Simulation summary

Formula  Space group  Functional  Result
BiFeO3  C2/c  r²SCAN with spin–orbit coupling  anisotropy constant K 0.092 MJ/m³; magnetic anisotropy ΔE 0.036 meV per magnetic atom
Sc6As2S  C2/m  r2SCAN meta-GGA  average Bader volume of Sc 16.1 Å^3; average Bader volume of As 31.0 Å^3; average Bader volume of S 24.3 Å^3
Rb$_2$KVF$_6$  C2/m  HSE06 hybrid DFT  maximum magnitude of the atomic-sphere moment μ(V) 1.55 μ_B
GdPd2Ge2  I4/mmm  r2SCAN meta-GGA  maximum integrated spin magnetization within an atomic sphere 7.13 μ_B
K2FeP2S6  P21/c  r2SCAN meta-GGA  average Bader volume of K 22.6 Å^3; average Bader volume of Fe 11.5 Å^3; average Bader volume of P 10.8 Å^3; average Bader volume of S 32.0 Å^3
C$_2$H$_4$Li$_2$N$_2$O$_6$S  P2$_1$/c  r²SCAN+rVV10  electron effective mass at 9° from the a axis 4.2 m_e; effective electron mass in the b direction 4.7 m_e; conduction-band effective mass at 9° from the normal to the (001) plane 6.4 m_e
Sr3B2Se6  C2/c  r²SCAN+rVV10  average Bader volume of Sr 19.3 Å^3; average Bader volume of B 8.4 Å^3; average Bader volume of Se 35.3 Å^3
La2Fe3Si5  Ibam  r2SCAN meta-GGA  mean Bader effective charge Q$_B$ of La 1.42 e; mean Bader effective charge Q$_B$ of Fe -0.15 e; mean Bader effective charge Q$_B$ of Si -0.47 e
Ag$_2$ZnAl$_2$  C2/c  r2SCAN meta-GGA  unscreened Drude plasma frequency ħω_p 6.86 eV; minimum unscreened plasma energy over polarizations 5.64 eV; lowest bulk plasmon energy 12.23 eV; −Re(ε)/Im(ε) at a wavelength of 633 nm 0.32; solar absorptance at zero transmittance 27 %; VLT (10 nm film) 10 %
Y4PdGe8  Pmm2  r2SCAN meta-GGA  mean atomic volume 20.8 Å³ per atom
CuMn$_5$Te$_8$  F$\bar{4}$3m  HSE06 hybrid DFT  theoretical energy band gap 0.00 eV
Sc$_2$AlSn$_2$  Immm  r2SCAN meta-GGA  Sn 5p electron count per atom (filled states) 3.1; tin 5p band centre (filled states only, Fermi level at zero) -2.86 eV
C12H7BrN2O2S  P-1  r²SCAN+rVV10  effective mass of holes at an angle of 16° to [11$\bar{1}$] 5.3 m_e; effective mass of holes at an angle of 12° to [101] 28 m_e
Cr(PO4)F  P-1  r²SCAN+U  F 2p electron count per atom (filled states) 5.6; occupied F 2p band centre relative to the VBM -4.06 eV
IrAsBr$_2$  P3m1  r²SCAN+rVV10  Ir 5d electron count per atom (filled states) 8.0; occupied Ir 5d band centre relative to the VBM -1.92 eV; As 4s electron count per atom (filled states) 1.6; occupied As 4s band centre relative to the VBM -10.90 eV; As 4p electron count per atom (filled states) 3.1; occupied As 4p band centre relative to the VBM -3.76 eV
τ-boride Ti$_2$Co$_{21}$B$_6$  -  r2SCAN meta-GGA  mean Bader effective charge Q$_B$ of Ti 1.47 e; mean Bader effective charge Q$_B$ of Co 0.00 e; mean Bader effective charge Q$_B$ of B -0.49 e
Hf4Ir7Ga6  Im-3m  r2SCAN meta-GGA  real permittivity ε′ at 633 nm 29; imaginary part of the dielectric constant at a wavelength of 633 nm 20
FrCuCm$_2$S$_4$  Cmcm  r²SCAN+rVV10  Cu 3d electron count per atom (filled states) 9.7; occupied Cu 3d band centre relative to the VBM -1.77 eV; Cm 6d electron count per atom (filled states) 1.9; Cm 5f electron count per atom (filled states) 7.1; mean energy of filled Cm 5f states referenced to the top of the valence band -2.98 eV; S 3p electron count per atom (filled states) 4.8
La2PdPt2  Immm  r2SCAN meta-GGA  incompressibility 99 GPa
Sc2Pd3Cu4  C2/m  r2SCAN meta-GGA  unscreened Drude plasma frequency ħω_p 4.17 eV; minimum unscreened plasma energy over polarizations 4.02 eV; lowest bulk plasmon energy 10.45 eV; solar absorptance at zero transmittance 45 %; VLT (10 nm film) 26 %; hyperbolic window width 0.00 eV
K$_2$CeW$_3$O$_{12}$  R$\bar{3}$m  r2SCAN meta-GGA  density-of-states mass of conduction electrons 27 m_e; CB effective density of states at 300 K 3.6e+21 cm^-3; CB1–CB2 separation 0.00 eV; m$_h$* 2.6 m_e; effective hole mass for density of states calculations 5.2 m_e; hole effective density of states (Nv) at 300 K 3e+20 cm^-3
LiTiTe2  P-3m1  r2SCAN meta-GGA  hyperbolic window width 0.35 eV; average interband ε₂ between 800 and 2500 nm 9.6
Y3Pd  Cmcm  r2SCAN meta-GGA  mean atomic volume 28.1 Å³ per atom
CsBiBrF$_3$  C2/m  HSE06 hybrid DFT  theoretical energy band gap 4.87 eV